## monoclinic Cs2PbBr4 (C2/m)
PBEsol results
bulk modulus B: 16 GPa

## monoclinic Sr2Ni5PdSn (Cm)
PBEsol results
bulk modulus B: 94 GPa

## NbVP8 (C2)
PET-OMAD-S (machine-learned potential) results
bulk modulus B: 122 GPa

## CdZnPbGeAs4 (I-4)
PET-OMAD-S (machine-learned potential) results
bulk modulus B: 55 GPa

## tetragonal Ba5AuAg4 (P4/mmm)
PET-MAD-S 1.6 (machine-learned potential) results
bulk modulus B: 32 GPa

## tetragonal LaSnO (P4/nmm)
HSE06 results
bulk modulus B: 66 GPa

## monoclinic YAu6Al (C2/m)
PBEsol results
bulk modulus B: 138 GPa

## monoclinic TiSb3P (Pm)
PBEsol results
bulk modulus B: 68 GPa

## monoclinic Be2Si2AsP3 (Pm)
SevenNet-0 (machine-learned potential) results
bulk modulus B: 74 GPa

## rhombohedral BaSrSe2O8 (R-3)
PBEsol results
bulk modulus B: 44 GPa

## trigonal LaAlPb2 (P-3m1)
PBEsol results
bulk modulus B: 48 GPa

## rhombohedral Cd2Zn3S2Se3 (R3m)
PBEsol results
bulk modulus B: 62 GPa

## tetragonal Nb2VMo5 (I4/mmm)
PET-MAD-S 1.6 (machine-learned potential) results
bulk modulus B: 147 GPa

## PoSe (P4/mmm)
HSE06 results
bulk modulus B: 54 GPa

## orthorhombic Cu2Au6In (Immm)
PET-MAD-S 1.6 (machine-learned potential) results
bulk modulus B: 107 GPa

## rhombohedral Mn3Sn2 (R-3m)
PBEsol results
remark: not the ground state
bulk modulus B: 119 GPa

## cubic MgAgP (F-43m)
PBEsol results
bulk modulus B: 79 GPa

## monoclinic MgCdTe2 (Cm)
r2SCAN results
bulk modulus B: 39 GPa

## orthorhombic Ti2W10AlCu3 (Fmm2)
SevenNet-0 (machine-learned potential) results
bulk modulus B: 278 GPa

## monoclinic TiAg2Cu3Al4 (Cm)
PET-OMat-S (machine-learned potential) results
bulk modulus B: 99 GPa

## rhombohedral Ta4Nb3C7 (R-3m)
MACE-MPA-0 (machine-learned potential) results
bulk modulus B: 363 GPa

## cubic BaCaY4O8 (F-43m)
SevenNet-0 (machine-learned potential) results
bulk modulus B: 103 GPa

## orthorhombic V6CrMo4In (Imm2)
SevenNet-l3i5 (machine-learned potential) results
bulk modulus B: 227 GPa

## InGa3Se4 (Pm-3m)
HISS results
bulk modulus B: 69 GPa